{"formula": "Ba8CoNb6O24", "sg": "P-3m1", "xc": "HSE06", "sizes of the largest moments within atomic spheres (Co) [μB]": 2.66}
{"formula": "OsTlNa₂Br₈", "sg": "P2/m, no. 10", "xc": "HSE06", "sizes of the largest moments within atomic spheres (Os) [μB]": 0.76}